r²SCAN run on tetragonal AuLiCs2F6 (space group P4/mmm) finished: volume = 17 Å³/atom
r2SCANh run on stannite GaZn2CuSe4 finished: volume = 22 Å³/atom